[PBEsol ΔSCF on r²SCAN+rVV10 geometries] clean TiN(100) surface, F atom (bonded to C, and to Ti of the surface) of intact adsorbed CH3F, at a coverage of 0.86/nm² (remark: its lab check passed, but had no case like this): core-level F 1s binding energy (from the Fermi level, calibrated to one measured line) = 687.83 eV
[transition-state theory on PBEsol with r²SCAN+rVV10's prefactor] single Mo adatom at a type-A step edge (square microfacet) of Au(111) (remark: the same calculation in r2SCAN+rVV10 missed its lab check on barriers; the adatom is metastable, as it's lower once it enters or rearranges the surface): rate per path of hopping along the step's foot (25 °C) = 44 s⁻¹, rate per path of hopping along the step's foot (100 °C) = 6800 s⁻¹, rate per path of hopping along the step's foot (250 °C) = 2.1e+06 s⁻¹, rate per path of hopping along the step's foot (400 °C) = 5.2e+07 s⁻¹
[PBE0-D3(BJ) on r²SCAN+rVV10 geometries] glassy Y2O3, reaction Y-O + NH3 → Y-NH2 + H-O of one molecule with one Y-O bond, for one 2.16 Å bond chosen as representative, with 6 O around the Y under attack and 4 Y around the leaving O, at 87°, 100° and 105° to the bond (remark: barely checked against measurements; a learned potential made the glass; other bonds change too; probably about 0.2 eV too low, to judge by coupled cluster on molecules; the search is unsure in glasses with a metal; the attacked bond doesn't fully break; includes a lasting rearrangement of the glass): transition-state energy (relative to the free gas and the empty glass) = 1.68 eV
[HSE06 hybrid DFT] hafnium(IV) oxide (HfO2) (Pca21, No. 29), Ti–vacancy complex (Ti_Hf–Vac_O), charge -2, spin 1, on the O site with 4 Hf at a mean 2.18 Å, about C1 symmetry, nucleus: Ti with 6 O at 2.19 to 2.36 Å, part of the defect and with the most spin (remark: transition-metal guests' couplings missed their lab check; much of the isotropic part may be the PAW potential's error; the electron may be partly the host's own; the orbital term is left out, and may be large): isotropic ⁴⁷Ti hyperfine coupling a = 32.8 MHz
[r²SCAN molecular dynamics] clean (110) surface of platinum, recoil ejection of Pt from the surface, surface-normal outward recoil of the topmost Pt (7 Pt-Pt bonds to the surface), lateral cell 0.87 nm², 0 K (remark: not checked against measurements; r2SCAN probably overstates the slab's magnetism): outward kinetic energy left to the Pt once it has escaped (estimated after a recoil of 6.973 eV) = 0.19 eV, outward kinetic energy left to the Pt once it has escaped (estimated after a recoil of 8.815 eV) = 2.28 eV
[binary-encounter-Bethe (BEB) theory on G0W0 levels//ωB97X-D3(BJ)] gaseous SnMe2(OH), name: hydroxodimethyltin (remark: not checked against measurements): total electron-impact ionization cross section at 50 eV = 12.4 Å², total electron-impact ionization cross section at 70 eV = 12.9 Å², total electron-impact ionization cross section at 100 eV = 12.3 Å², total electron-impact ionization cross section at 200 eV = 9.61 Å², total electron-impact ionization cross section at 500 eV = 5.56 Å², total electron-impact ionization cross section at 1000 eV = 3.35 Å²
[r2SCAN meta-GGA] iridium(IV) oxide (IrO2) (P42/mnm, No. 136), Pd interstitial (Pd_i) (remark: not checked against measurements): solution energy (against bulk Pd) = 5.26 eV
[ωB97M-V/SMD//B3LYP-D4 with no outer waters] the aqueous conversion of [Fe(C10H13N2O8)(H2O)] (distorted octahedral, sextet, ligand bound by 2 amine N and 3 carboxyl O, protonated at carboxyl O) to [Fe(C10H13N2O8)] (octahedral, sextet, ligand bound by 2 amine N and 4 carboxyl O, protonated at carboxyl O), balanced by liquid water; ligand, in any protonation state: ethylenediaminetetraacetate (remark: not checked against measurements): standard Gibbs energy change at 25 °C = -3.4 kJ/mol
[r2SCAN meta-GGA] 4H-carborundum (P63mc, No. 186), B–Mg complex (B_Si–Mg_Si), ground-state structure at each charge state q (remark: not checked against measurements): relaxation volume (charge -2, Fermi level at the valence band top) = 1.3 Å³, relaxation volume (charge -2, Fermi level at the conduction band bottom) = 0.6 Å³, slope of the formation energy with tensile biaxial strain in the (001) plane (charge -2, Fermi level at the valence band top) = 39 meV/%, slope of the formation energy with tensile strain under uniaxial stress along [100] (charge -2, Fermi level at the valence band top, minimum over orientations) = -1 meV/%, slope of the formation energy with tensile strain under uniaxial stress along [100] (charge -2, Fermi level at the valence band top, maximum over orientations) = 24 meV/%
[DFT (PBEsol)] perovskite CaTiO3 with 1 In for Ti and 1 interstitial H in 8 formula units, lowest arrangement found, stress-free, space group P1, pseudocubic axes a ≤ b ≤ c (remark: not checked against measurements; the cell is polar, so this may be a frozen ferroelectric's response; includes local shifts around the defects): ionic polarization from formal charges = 10.9 μC/cm²
[r²SCAN on HSE06 geometries] wurtzite gallium mononitride, F–Fe complex (F_N–Fe_Ga), charge +2, spin 5/2, about Cs symmetry, nucleus: N with 1 Fe at 1.92 Å and 3 Ga at 1.95 to 1.97 Å, 1.92 Å from the atom with the most spin: quadrupole coupling eQVzz/h of ¹⁴N = -0.69 MHz, net spin on the atom (in its Voronoi cell) = 0.217 electrons
[r²SCAN molecular dynamics] (2×1)-reconstructed silicon (100) surface with one fluorine atom bonded to each dimer atom, one impact of a neutral 75 eV Ar atom, incident along the surface normal, on a trajectory passing 1.31 Å from the Si atom 2.5 Å below the top and 0.63 Å from the Si atom 3.9 Å below the top, substrate at 0 K, depth measured down from the topmost host atom, negative above it (remark: the slab is thin for this impact; one trajectory, not a mean): depth of the projectile (at 0.7 fs) = -3.99 Å, depth of the projectile (at 4.1 fs) = -3.34 Å, depth of the projectile (at 7.5 fs) = -2.69 Å, depth of the projectile (at 11 fs) = -2.04 Å, depth of the projectile (at 14.4 fs) = -1.39 Å, depth of the projectile (at 17.9 fs) = -0.74 Å
[r²SCAN ΔSCF on r²SCAN+rVV10 geometries] adsorbate-free Cu(100), O atom (bonded to H and C, and to Cu of the surface; donating an H bond to O) of intact adsorbed acetylacetone (enol), at a coverage of 0.99/nm² (remark: not checked against measurements): core-level O 1s binding-energy shift (relative to O bonded to H and C in gaseous Hacac, after adding the adsorbate-free surface's work function) = -1.96 eV, initial-state part of the O 1s shift (relative to O bonded to H and C in gaseous Hacac, after adding the adsorbate-free surface's work function) = 0.94 eV, final-state (screening) part of the O 1s shift (relative to O bonded to H and C in gaseous Hacac, after adding the adsorbate-free surface's work function) = -2.90 eV
[DFT (PBEsol)] (101)-oriented alpha-cristobalite SiO2 with 4.9 Q3 Si-OH surface sites per nm², band of the O-H stretch of OH bonded to Hf (the highest in wavenumber of 3 such; one mode per cell) at the reacting site after the step O-Hf(C5H5)(OH)2* + H2O → O-Hf(OH)3* + CpH (earlier: HfCp(NMe2)3 binds at O-H and loses NMe2 as HNMe2, then H2O replaces the grafted group's NMe2 with OH, releasing HNMe2 (twice)), slab model with a cell area of 1.6 nm² (remark: not checked against measurements; the product may have lower forms; rough, from few k-points): infrared intensity (per cell, summed over both in-plane directions) = 170 km/mol
[scalar-relativistic ωB97M-V] single gas-phase pair of neutral Lu and Hg atoms, lowest electronic state found, head-on collision, vs. center-of-mass energy (remark: not checked against measurements): distance of closest approach (at 1000 eV) = 0.769 Å, distance of closest approach (at 3000 eV) = 0.583 Å
[r2SCAN meta-GGA] a-In-Zn-O (cation ratio In:Zn = 2:1), O atom (bonded to 3 In and 1 Zn; 3.23 Å from the defect) at an O vacancy (charge +2; the missing O was bonded to 1 In and 3 Zn; nearest metals Zn at 1.8 Å, Zn at 2.0 Å, In at 2.7 Å, Zn at 2.7 Å and In at 3.3 Å) (remark: not checked against measurements; a learned potential made the glass; without the cell's charged background, about 0.2 eV higher per unit of positive charge; with the core hole its sign may differ): initial-state O 1s binding-energy shift (relative to its element's mean in the defect-free film) = -0.04 eV, initial-state O 1s binding-energy shift (relative to the same atom without the defect) = 0.09 eV
[r²SCAN+rVV10] SiH2Cl2 adsorbate on a clean amorphous Al2O3 substrate, coverage 0.90 per nm², reacted: split into SiH2Cl (on O) and Cl (on Al), 1 Si-Cl bond opened (remark: not checked against measurements; one small patch, and a learned potential made the glass; other products may be lower): reactive adsorption energy from the gas (negative if exothermic) = -2.54 eV
[r2SCAN meta-GGA] molybdenum mononitride (MoN) (Pnma, No. 62), Na diffusion via vacancies, Mo-site substitution plus Mo vacancy, b < c < a cell convention (remark: a structure wasn't relaxed in its final electronic state): Bader charge of Na (in the lowest state) = 0.82 e, magnetic moment of Na (in the lowest state) = 0 μB, relaxation volume (in the lowest state) = -3.1 Å³, shortest Na-N distance (in the lowest state) = 2.21 Å, shortest Na-Mo distance (in the lowest state) = 2.78 Å
[r²SCAN+rVV10] S vacancy near the interface between amorphous HfO2 and monolayer MoS2, HfO2 on top, 1.5 Å into the monolayer MoS2 from interface 2, total charge 0, reaction: the S vacancy + H2 → 2 H on its cations (remark: one path at one site in one model; a lower spin state wasn't relaxed; not checked against measurements): forward barrier = 0.69 eV, reverse barrier = 0.94 eV
[r²SCAN+rVV10] a single Zn adatom on bare InP(110) (remark: this method missed its lab check on metal adatoms; the adatom is metastable, as it's lower once it enters or rearranges the surface): adsorption energy from the free atom (negative if bound) = -1.105 eV
[HSE06 (partly with r²SCAN force constants) + T-matrix and Boltzmann transport] beta-trisilicon tetranitride, vanadium dopant on a Si site, defect charge +1, conc. 1E20 cm-3, w/o free-carrier scattering, directional avg. (remark: the same calculation in r2SCAN missed its lab check on dopants that give free carriers; the defect's scattering is probably a little low; this method makes the pure crystal's conductivity far too high): lattice thermal conductivity at 300 K (free paths limited by boundaries to 20 nm) = 20.2 W/(m K), lattice thermal conductivity at 300 K (free paths limited by boundaries to 100 nm) = 43.2 W/(m K), lattice thermal conductivity at 300 K (free paths limited by boundaries to 1000 nm) = 82.0 W/(m K)
[BEEF-vdW + harmonic transition-state theory on rescaled rev-vdW-DF2 geometries and vibrations] inward transport of boron atoms at the (100)-oriented molybdenum surface, 1.3 boron atoms nm⁻², surface to subsurface (depth ≤ 2.15 Å), most stable site in each region (remark: not checked against measurements; the saddle leads to a state with a displaced host atom): log10 of the rate constant in s⁻¹ (200 °C) = -9.2, log10 of the rate constant in s⁻¹ (300 °C) = -5.3, log10 of the rate constant in s⁻¹ (400 °C) = -2.5
[r²SCAN+rVV10//rev-vdW-DF2] the reaction CH3CH(CH3)NCCH3* → CH3CH(CH3)NCCH2* + H* on Ni/Si-terminated NiSi(010) (axes b < a < c) (remark: not checked against measurements): reaction energy (each species adsorbed separately) = -0.10 eV
[PBE0-D3(BJ)//ωB97X-D3(BJ)] the gas-phase abstraction Pt(CH3)2(cod) + F → Pt(CH2)(CH3)(cod) + HF, cod: 1,5-cyclooctadiene (remark: the same calculation in ωB97M-V missed its lab check on transition metals' reaction enthalpies): reaction enthalpy at 298 K = -158.5 kJ/mol